Formula & Symmetry & Functional & Remark & Enthalpy of mixing ΔH$_{mix}$ from the F-43m end members RbNaTe and KNaTe [meV atom⁻¹] \\
\hline
Na$_4$Rb$_3$KTe$_4$ & P-43m & DFT (r2SCAN) & doubtful: it includes the strain energy of another functional's geometry & 1.373 \\